Calculations on ZrSiTe4 (Cmc21) with r²SCAN and r²SCAN+rVV10 yield a frequency of the highest polar LO mode of 351 1/cm. With r²SCAN + spin-orbit coupling, we obtain for AgNO2 (Imm2) (remark: The undoped crystal's own electrons and holes change the coefficient by 10 μV/K or more up to 10¹⁸ per cm³ at 900 K, and the second set's often at heavier doping and lower temperature too. Those values hang on the gap, and on giving electrons and holes the same relaxation time. r2SCAN usually makes a gap too narrow. HSE06 gives these bands a gap of 2.65 eV) an intrinsic σ/τ at 900 K of 0.0041 ×10¹⁸ per Ω m s.